Within PBEsol, a (1 1 0)-oriented surface of L10 FePt (#123) (5.7 Å thick film) is found to have a net magnetization of 1.76 μB per atom.